r2SCAN gives rhombohedral CsTaWO6 [R3m] a net magnetic moment of 0.00 μB/atom.
r2SCAN predicts that Ge3F8 [P-1] (no spin) has a density of 3.98 g/cm³ and a cohesive energy of 4.07 eV/atom.
anisotropic Eliashberg theory in r2SCAN predicts that orthorhombic SrAcTl2 [Amm2] has a superconducting temperature by anisotropic Eliashberg theory in r2SCAN of 0.7 K.
r2SCAN+rVV10 gives TlAcTe2 [P4/mmm] a density of 8.26 g/cm³, a cohesive energy of 4.01 eV/atom and a states at Fermi level of 0.028 per eV per atom.
Experimentally, Ca3(PO4)2 (whitlockite, R3c) has a refractive index of 1.6 (at 589 nm). Experimentally, Ca3(PO4)2 (α, P21/c) has a size of the birefringence of 0.003. r2SCAN, of the electrons alone, at long wavelengths gives rhombohedral Ca3(PO4)2 [R-3] a refractive index of 1.741 and a birefringence of 0.020.
r2SCAN gives TbAl3(BO3)4 [R32] a formation energy of -3.09 eV/atom.
r2SCAN predicts that triclinic Al3BS6 [P1] has a volume of 19.4 Å³/atom.
r2SCAN predicts that B20 NiSi [P213] has a width of the hyperbolic range of photon energy of 0.00 eV, a chroma C* of 3, a lightness L* of 79, a redness a* of 1, a yellowness b* of 3 and a least plasma energy over polarisations of 2.93 eV.